[DFT (PBE)] ZrNbC (R3m): near-Fermi-level density of states (DOS, window half-width ≈ 0.2 eV) = 0.685 states/eV per atom, ⟨vF⟩ = 3.752 10⁵ m/s
[DFT (PBE)] CsCl-type LuAu: near-Fermi-level density of states (DOS, window half-width ≈ 0.2 eV) = 0.472 states/eV per atom, ⟨vF⟩ = 7.187 10⁵ m/s, ħω_p (directional average) = 5.889 eV, orientationally averaged ρλ figure of merit = 11.46 10⁻¹⁶ Ω m²
[DFT (r2SCAN)] Zr3NbN4 (Pm-3m, #221), on the lattice of Ti3NbN4: near-Fermi-level density of states (DOS, window half-width ≈ 0.2 eV) = 0.320 states/eV per atom
[DFT (r2SCAN)] AgCo2Ge (Fm-3m, #225), on the lattice of LiCo2Ge: near-Fermi-level density of states (DOS, window half-width ≈ 0.2 eV) = 0.868 states/eV per atom, ⟨vF⟩ = 3.674 10⁵ m/s, electron spin polarization in an energy window around EF = -44.85 %, highest spin moment of any atom = 0.720 μ_B
[DFT (r2SCAN)] L10 TiAl, -3% biaxial strain in the (001) plane: near-Fermi-level density of states (DOS, window half-width ≈ 0.2 eV) = 0.816 states/eV per atom, ⟨vF⟩ = 4.104 10⁵ m/s, ħω_p (directional average) = 5.262 eV, ħω_p,ab = 5.493 eV, c-axis Drude plasma frequency = 4.766 eV, orientationally averaged ρλ figure of merit = 8.550 10⁻¹⁶ Ω m²
[DFT (r2SCAN)] rock-salt TiC (Fm-3m): near-Fermi-level density of states (DOS, window half-width ≈ 0.2 eV) = 0.129 states/eV per atom, ħω_p (directional average) = 3.822 eV, orientationally averaged ρλ figure of merit = 23.38 10⁻¹⁶ Ω m²
[DFT (r2SCAN)] Ba2N (R-3m, #166), -1.2% biaxial strain in the (0001) plane: near-Fermi-level density of states (DOS, window half-width ≈ 0.2 eV) = 0.539 states/eV per atom, ⟨vF⟩ = 3.065 10⁵ m/s, ħω_p (directional average) = 2.158 eV, ħω_p,ab = 2.599 eV, c-axis Drude plasma frequency = 0.679 eV, orientationally averaged ρλ figure of merit = 35.61 10⁻¹⁶ Ω m²
[DFT (PBE)] Co2P (Fm-3m, #225): near-Fermi-level density of states (DOS, window half-width ≈ 0.2 eV) = 0.548 states/eV per atom, ⟨vF⟩ = 4.712 10⁵ m/s
[DFT (LDA)] HfNi2Ga (Fm-3m, #225): near-Fermi-level density of states (DOS, window half-width ≈ 0.2 eV) = 0.685 states/eV per atom, ⟨vF⟩ = 3.656 10⁵ m/s
[DFT (PBE)] AlB2-type HfB2, at 5 GPa: near-Fermi-level density of states (DOS, window half-width ≈ 0.2 eV) = 0.099 states/eV per atom, ħω_p (directional average) = 4.796 eV, ħω_p,ab = 4.877 eV, c-axis Drude plasma frequency = 4.628 eV, orientationally averaged ρλ figure of merit = 21.14 10⁻¹⁶ Ω m², basal-plane ρλ = 20.50 10⁻¹⁶ Ω m²
[DFT (PBEsol)] Pd2AuCuSn (P3m1): near-Fermi-level density of states (DOS, window half-width ≈ 0.2 eV) = 0.442 states/eV per atom, elastic stiffness c11 = 172.1 GPa, elastic stiffness c12 = 127.8 GPa, elastic stiffness c13 = 93.83 GPa, elastic stiffness c33 = 230.5 GPa, elastic stiffness c44 = -2.77 GPa
[DFT (PBE)] MoGeC2 (R3m, #160), on the lattice of MoSiC2: near-Fermi-level density of states (DOS, window half-width ≈ 0.2 eV) = 0.342 states/eV per atom, ⟨vF⟩ = 3.514 10⁵ m/s
[DFT (PBE)] OsO2 (P42/mnm), +3% biaxial strain in the (001) plane, other dimensions held: near-Fermi-level density of states (DOS, window half-width ≈ 0.2 eV) = 0.549 states/eV per atom
[DFT (r2SCAN)] B2 YZn (Pm-3m, #221), +2% biaxial strain in the (001) plane: near-Fermi-level density of states (DOS, window half-width ≈ 0.2 eV) = 0.887 states/eV per atom, ⟨vF⟩ = 3.821 10⁵ m/s, ħω_p (directional average) = 4.462 eV, ħω_p,ab = 4.539 eV, c-axis Drude plasma frequency = 4.306 eV, orientationally averaged ρλ figure of merit = 11.53 10⁻¹⁶ Ω m²
[DFT (PBEsol)] Ti2CGe MAX phase, at 3 GPa: near-Fermi-level density of states (DOS, window half-width ≈ 0.2 eV) = 0.385 states/eV per atom
[DFT (PBEsol)] BaZn2P2 (I4/mmm): near-Fermi-level density of states (DOS, window half-width ≈ 0.2 eV) = 0.051 states/eV per atom, Hill-averaged shear modulus GH = 34.46 GPa, aggregate Young's modulus Y (VRH) = 87.27 GPa, elastic stiffness c11 = 143.2 GPa, elastic stiffness c12 = 20.16 GPa, elastic stiffness c13 = 35.83 GPa